Mg₂Zn₅Al₂O₁₄H₁₄Br₄Cl₂F₄ (P1̄, #2), gap: HSE06, wavelength: 589, thickness: 500; r²SCAN with spin-orbit coupling, by independent particles and with the shift to HSE06's gap, at 589 nm; refractive index at 589 nm, if that lies below the direct gap with spin-orbit coupling 1.93; birefringence at 589 nm, if that lies below the direct gap with spin-orbit coupling 0.854